Calculated properties

[DFT-r2SCAN] SrRhNiBi2 (P4/nmm): ρ = 9.528 g/cm³, mean NN distance = 2.810 Å, unit-cell edge length a = 4.714 Å, lattice parameter c = 10.46 Å, mean Bi–neighbor distance (4 nearest neighbors) = 2.684 Å
[DFT (LDA)] ordered Ta0.5Nb0.5Te2 (P3m1), 2 + 2 superlattice: theoretical bandgap energy = 0.00 eV
[DFT-HSE06] WC-type TaC (P-6m2): theoretical bandgap energy = 0.00 eV
[DFT-PBEsol] ordered LaCN2Br0.5Cl0.5 (Pm), 1 + 1 superlattice: average volume per atom = 16.0 Å3/atom
[TM] SrNiRuSi2 (I-4m2) (remark: doubtful: it includes the strain energy of another functional's geometry): ΔH_f = -0.62 eV per atom
[rev-vdW-DF2] ordered Cd0.5Hg0.5O (P21/c), 2 + 2 superlattice: strong-absorption edge at α = 10 × 10⁴ cm⁻¹ = 1.641 eV, power reflection coefficient at 589 nm = 24.92 %, index of refraction at 589 nm = 2.840, imaginary refractive index (589 nm) = 0.620, index of refraction at 193 nm = 1.894, imaginary refractive index (193 nm) = 1.201
[DFT-PBEsol] LaAlTeSe (Pm), 1 + 1 superlattice: ΔH_f = -1.17 eV per atom
[PET-MAD-S 1.6+D3(BJ) (machine-learned potential)] PNBr2 (Cmc21): ΔH_f = -0.56 eV per atom
[DFT-HSE06] Th2SnPbS6 (P-1), 2 + 2 superlattice: mean Pb–neighbor distance (6 nearest neighbors) = 2.964 Å
[SOGGA] Na2SrSeS (P-3m1), 4 + 4 superlattice: average volume per atom = 25.5 Å3/atom
[DFT-r2SCAN] Li2Se2AsPS2 (Pm), 2 + 2 superlattice: average volume per atom = 20.1 Å3/atom
[DFT (LDA)] Cu3In (I4/mmm): DOS near E_F (about ±0.4 eV) = 0.284 states/eV per atom
[PET-OMAD-S (machine-learned potential)] CaLaTeSe (P4/mmm), 1 + 1 superlattice: G_Hill = 25.35 GPa, Hill-averaged Young's modulus = 66.28 GPa, elastic stiffness coefficient c11 = 92.01 GPa, elastic stiffness coefficient c12 = 63.13 GPa, elastic stiffness coefficient c13 = 16.60 GPa, elastic stiffness coefficient c33 = 139.4 GPa
[DFT-PBEsol] ordered Ba0.5Sr0.5Sb2 (Pm), 1 + 1 superlattice: DOS near E_F (about ±0.4 eV) = 0.309 states/eV per atom
[DFT-PBEsol] Fe4Ni2AlGa (P-4m2), 2 + 2 superlattice: DOS near E_F (about ±0.4 eV) = 0.704 states/eV per atom, near-E_F spin polarization = -26.99 %, maximum local spin moment = 2.585 Bohr magnetons, magnetocrystalline anisotropy energy E_MCA (positive favors an easy axis) = 0.001 meV atom⁻¹, uniaxial magnetocrystalline anisotropy constant K_u (positive for easy axis) = 0.009 MJ/m³, orbital magnetic moment of the most magnetic element = 0.041 Bohr magnetons
[HSE06+BSE] CsBrCl2 (R-3m): binding energy E_b of the lowest-energy direct exciton = 2.727 eV, E_opt (first bright exciton) = 3.252 eV